Calculated properties

PtGe4 [P3121]
functional: HSE
volume per atom: 18 Å^3/atom

MnCoHfSi2 [I-4m2]
functional: MACE-MPA-0 (machine-learned potential)
remark: doubtful: it relaxed to a cell whose proportions differ from the given one's by over 8%
arithmetic mean of the Voigt and Reuss shear moduli: 82.98 GPa
Hill-averaged Young's modulus: 213.1 GPa
elastic stiffness constant C11: 236.1 GPa
elastic stiffness constant C12: 116.0 GPa
elastic stiffness constant C13: 131.6 GPa
elastic stiffness constant C33: 250.5 GPa